Formula; Symmetry; Theory; Result
CoV2O6; Amm2; r2SCAN+U; "density of states effective mass for electrons 3.5 m0; effective density of states for electrons at T = 300 K 1.7e+20 cm^-3; energy offset of the next same-spin conduction band 0.07 eV; hole effective mass 3.4 m0; hole density-of-states effective mass 3.3 m0; effective valence band density of states (300 K) 1.5e+20 cm^-3"
La3SiN; Pnma; r2SCAN+rVV10; "volume-normalized absorption cross section of a small nanosphere in water (400–700 nm) 18 μm²/μm³; volume-normalized absorption cross section of a small nanosphere in water (700–1350 nm) 7.2 μm²/μm³"
LiCdBO3; P-1; r2SCAN shifted to the HSE06 gap; "refractive index at 589 nm at 45° to the c axis 1.70; n(589 nm) at 23° from the a axis 1.78; RI (λ = 589 nm, close to the ac-plane normal) 1.78"
Ti4WGa3; I4/mmm; r²SCAN; "4p-projected electron count per Ga site in the occupied bands 2.5; centroid of the occupied Ga 4p PDOS (E_F = 0) -3.31 eV"
Ca2Ir3In9; Cmcm; r²SCAN; density of states at the Fermi energy including spin-orbit interaction 0.39 per eV per atom
ScTi2Pt3; P2/m; r²SCAN; "shortest Ti–Pt bond length 2.67 Å; shortest Sc–Pt bond length 2.74 Å"
C34H26; P-1; r2SCAN+rVV10; "mean C Bader volume 11.1 Å³; mean H Bader volume 6.9 Å³"
NiSi64; P-43m; r²SCAN; ΔH_f 0.01 eV/atom
Na3Sc3RhO8; R-3m; r²SCAN; theoretical E_g 0.19 eV
A-type Lu2O3; P-3m1; r²SCAN; "mean Lu Bader volume 11.9 Å³; mean O Bader volume 13.2 Å³"
Sc2CuGa3; Pmm2; r²SCAN; B_0 96 GPa
Fr2Mn3S4; Ibam; r2SCAN+rVV10; "hull distance 0.0 meV per atom; mass density 5.12 g/cm³; SOC-corrected formation energy -1.308 eV/atom"
K2PdSe2; Immm; r2SCAN+rVV10; "elastic stiffness constant C11 94.9 GPa; elastic stiffness constant C12 26.6 GPa; elastic stiffness constant C13 14.2 GPa; elastic stiffness constant C22 56.0 GPa; elastic stiffness constant C23 16.2 GPa; elastic stiffness constant C33 54.7 GPa"
C10H14N2O4S; P-1; r2SCAN+rVV10; "G-modulus 4.3 GPa; modulus of elasticity 11.2 GPa; transverse contraction ratio 0.32; mass density 1.45 g/cm³; bulk modulus B 8.5 GPa; universal anisotropy index A^U 11"
Mo2Cr3C2; C2/m; r²SCAN; "net magnetization 0.12 T; P(E_F) 14 %"
Ca6MgIn5; Cmmm; r²SCAN; "color coordinate L* 80; CIELAB a* (+ red, − green) 0.00; CIELAB b* (+ yellow, − blue) -4; chroma C* 4"